DFT (r2SCAN) gives In5IrNa (P4/mmm) a shortest Ir–In bond length of 2.77 Å, a dNN(In–In) of 3.00 Å and a shortest Na–In bond length of 3.22 Å. r2SCAN+U+rVV10 gives TiCdCsCl6 (C2) a magnetic moment per atom of 0.00 Bohr magnetons per atom.